DFT results

* C$_{6}$H$_{4}$Cl$_{2}$N$_{2}$NiS (space group Pmma, no. 51): r2SCAN+rVV10 highest phonon frequency 3228 cm-1, mean phonon frequency 879 cm-1, Debye temperature of the mean phonon frequency 1686 K, widest phonon gap 1545 cm-1, zero point energy 163.5 meV/atom, isochoric specific heat at 298 K 0.731 J/(g K)
* ordered AgGaSe$_{0.5}$S$_{1.5}$ (space group C2, no. 5): r2SCAN highest phonon frequency 381 cm-1, highest longitudinal phonon frequency at gamma 381 cm-1, mean phonon frequency 179 cm-1, Debye temperature of the mean phonon frequency 344 K, widest phonon gap 34 cm-1, zero point energy 33.4 meV/atom
* BaZnO2 (space group Pnma): r2SCAN highest phonon frequency 603 cm-1, mean phonon frequency 244 cm-1, Debye temperature of the mean phonon frequency 468 K, widest phonon gap 53 cm-1, zero point energy 45.3 meV/atom, isochoric specific heat at 298 K 0.369 J/(g K)
* Ag1 Cu1 In2 S8 Sn2 (space group Imm2, no. 44): r2SCAN highest phonon frequency 372 cm-1, mean phonon frequency 191 cm-1, Debye temperature of the mean phonon frequency 367 K, widest phonon gap 13 cm-1, zero point energy 35.5 meV/atom, isochoric specific heat at 298 K 0.358 J/(g K)
* La2BiN (space group P4/nmm): r2SCAN+rVV10 (remark: has imaginary modes; may be too low, without LO-TO splitting) highest phonon frequency 527 cm-1
* Zr2Pt2GaSb (space group I-42d): r2SCAN highest phonon frequency 239 cm-1, highest longitudinal phonon frequency at gamma 239 cm-1, mean phonon frequency 153 cm-1, Debye temperature of the mean phonon frequency 294 K, widest phonon gap 11 cm-1, zero point energy 28.5 meV/atom
* Al2 B2 Ca1 O7 (space group R-3c, no. 167): r2SCAN highest phonon frequency 1407 cm-1, highest longitudinal phonon frequency at gamma 1407 cm-1, mean phonon frequency 551 cm-1, Debye temperature of the mean phonon frequency 1057 K, widest phonon gap 223 cm-1, zero point energy 102.4 meV/atom
* C8 N8 Ni2 W1 (space group I4/mcm, no. 140): r2SCAN highest phonon frequency 2261 cm-1, mean phonon frequency 609 cm-1, Debye temperature of the mean phonon frequency 1168 K, widest phonon gap 1605 cm-1, zero point energy 113.2 meV/atom, isochoric specific heat at 298 K 0.623 J/(g K)
* Ca1 Cr1 F7 Sr1 (space group Pnma, no. 62): r2SCAN+U highest phonon frequency 631 cm-1, highest longitudinal phonon frequency at gamma 631 cm-1, mean phonon frequency 272 cm-1, Debye temperature of the mean phonon frequency 521 K, widest phonon gap 36 cm-1, zero point energy 50.5 meV/atom
* H3 La3 O8 V1 (space group P2$_{1}$/m, no. 11): r2SCAN+U highest phonon frequency 3768 cm-1, highest longitudinal phonon frequency at gamma 3768 cm-1, mean phonon frequency 568 cm-1, Debye temperature of the mean phonon frequency 1089 K, widest phonon gap 2825 cm-1, zero point energy 105.6 meV/atom
* F3 O1 Sb1 (space group P-1, no. 2): r2SCAN+rVV10 highest phonon frequency 880 cm-1, highest longitudinal phonon frequency at gamma 880 cm-1, mean phonon frequency 341 cm-1, Debye temperature of the mean phonon frequency 655 K, widest phonon gap 100 cm-1, zero point energy 63.5 meV/atom
* Au3 Nb1 Te4 (space group P-43m, no. 215): r2SCAN+rVV10 highest phonon frequency 232 cm-1, highest longitudinal phonon frequency at gamma 226 cm-1, mean phonon frequency 113 cm-1, Debye temperature of the mean phonon frequency 217 K, widest phonon gap 56 cm-1, zero point energy 21.1 meV/atom
* Cu4 Mn1 Sn1 (space group F-43m, no. 216): r2SCAN highest phonon frequency 331 cm-1, mean phonon frequency 149 cm-1, Debye temperature of the mean phonon frequency 285 K, widest phonon gap 21 cm-1, zero point energy 27.6 meV/atom, isochoric specific heat at 298 K 0.333 J/(g K)
* Gd2BiO2 (space group I4/mmm): r2SCAN (remark: may be too low, without LO-TO splitting) highest phonon frequency 583 cm-1
* Cs3SbS3 (space group P213): r2SCAN+rVV10 highest phonon frequency 342 cm-1, highest longitudinal phonon frequency at gamma 342 cm-1, mean phonon frequency 119 cm-1, Debye temperature of the mean phonon frequency 229 K, widest phonon gap 94 cm-1, zero point energy 22.2 meV/atom
* CaBr2·6H2O (space group P321): r2SCAN+rVV10 highest phonon frequency 3654 cm-1, highest longitudinal phonon frequency at gamma 3654 cm-1, mean phonon frequency 1062 cm-1, Debye temperature of the mean phonon frequency 2037 K, widest phonon gap 1850 cm-1, zero point energy 197.5 meV/atom
* Ba2 H4 Pd1 (space group Pnma, no. 62): r2SCAN highest phonon frequency 1343 cm-1, mean phonon frequency 467 cm-1, Debye temperature of the mean phonon frequency 895 K, widest phonon gap 583 cm-1, zero point energy 86.8 meV/atom, isochoric specific heat at 298 K 0.307 J/(g K)
* Ca1 Co1 O7 P2 (space group P-1, no. 2): r2SCAN+U highest phonon frequency 1233 cm-1, highest longitudinal phonon frequency at gamma 1233 cm-1, mean phonon frequency 484 cm-1, Debye temperature of the mean phonon frequency 928 K, widest phonon gap 170 cm-1, zero point energy 89.9 meV/atom
* TiSn3O8 (space group Immm): r2SCAN highest phonon frequency 787 cm-1, highest longitudinal phonon frequency at gamma 774 cm-1, mean phonon frequency 384 cm-1, Debye temperature of the mean phonon frequency 736 K, widest phonon gap 0 cm-1, zero point energy 71.4 meV/atom
* As1 Au1 Sr2 (space group Fm-3m, no. 225): r2SCAN+rVV10 highest phonon frequency 167 cm-1, highest longitudinal phonon frequency at gamma 164 cm-1, mean phonon frequency 94 cm-1, Debye temperature of the mean phonon frequency 180 K, widest phonon gap 13 cm-1, zero point energy 17.4 meV/atom
* Ba2CuSi2O7 (space group P-421m): r2SCAN highest phonon frequency 1040 cm-1, highest longitudinal phonon frequency at gamma 1040 cm-1, mean phonon frequency 396 cm-1, Debye temperature of the mean phonon frequency 760 K, widest phonon gap 173 cm-1, zero point energy 73.7 meV/atom
* Ir1 O4 Ru1 (space group Cmmm, no. 65): r2SCAN (remark: may be too low, without LO-TO splitting) highest phonon frequency 737 cm-1
* Ge1 O6 Sn1 V1 (space group P4$_{2}$nm, no. 102): r2SCAN+U highest phonon frequency 819 cm-1, mean phonon frequency 414 cm-1, Debye temperature of the mean phonon frequency 794 K, widest phonon gap 12 cm-1, zero point energy 77.0 meV/atom, isochoric specific heat at 298 K 0.473 J/(g K)
* Cr1 Mn3 O6 (space group R-3, no. 148): r2SCAN+U highest phonon frequency 691 cm-1, mean phonon frequency 374 cm-1, Debye temperature of the mean phonon frequency 717 K, widest phonon gap 0 cm-1, zero point energy 69.5 meV/atom, isochoric specific heat at 298 K 0.601 J/(g K)
* Br3 O1 Pa1 (space group C2/m, no. 12): r2SCAN+rVV10 highest phonon frequency 642 cm-1, mean phonon frequency 164 cm-1, Debye temperature of the mean phonon frequency 315 K, widest phonon gap 39 cm-1, zero point energy 30.6 meV/atom, isochoric specific heat at 298 K 0.236 J/(g K)
* MgAl$_{2}$O$_{4}$ spinel: r2SCAN highest phonon frequency 855 cm-1, highest longitudinal phonon frequency at gamma 855 cm-1, mean phonon frequency 474 cm-1, Debye temperature of the mean phonon frequency 908 K, widest phonon gap 0 cm-1, zero point energy 88.1 meV/atom; vs experiment: Debye temperature 887 K (spinel, from elastic constants)
* NaVS2 (space group R3m): r2SCAN (remark: may be too low, without LO-TO splitting) highest phonon frequency 382 cm-1
* Sr2CuSi2O7 (space group P-421m): r2SCAN highest phonon frequency 1064 cm-1, highest longitudinal phonon frequency at gamma 1064 cm-1, mean phonon frequency 406 cm-1, Debye temperature of the mean phonon frequency 779 K, widest phonon gap 173 cm-1, zero point energy 75.5 meV/atom
* Lu2 O7 Zr2 (space group C2/m, no. 12): r2SCAN highest phonon frequency 934 cm-1, highest longitudinal phonon frequency at gamma 934 cm-1, mean phonon frequency 331 cm-1, Debye temperature of the mean phonon frequency 634 K, widest phonon gap 82 cm-1, zero point energy 61.5 meV/atom
* C40 NbGe$_{2}$: r2SCAN highest phonon frequency 273 cm-1, mean phonon frequency 178 cm-1, Debye temperature of the mean phonon frequency 342 K, widest phonon gap 0 cm-1, zero point energy 33.1 meV/atom, isochoric specific heat at 298 K 0.294 J/(g K)
* Ag2 Ge1 O6 Sc2 (space group C2/m, no. 12): r2SCAN highest phonon frequency 691 cm-1, highest longitudinal phonon frequency at gamma 691 cm-1, mean phonon frequency 342 cm-1, Debye temperature of the mean phonon frequency 657 K, widest phonon gap 0 cm-1, zero point energy 63.6 meV/atom
* Cr1 O8 V1 Y2 (space group F222, no. 22): r2SCAN+U highest phonon frequency 954 cm-1, highest longitudinal phonon frequency at gamma 936 cm-1, mean phonon frequency 385 cm-1, Debye temperature of the mean phonon frequency 739 K, widest phonon gap 241 cm-1, zero point energy 71.7 meV/atom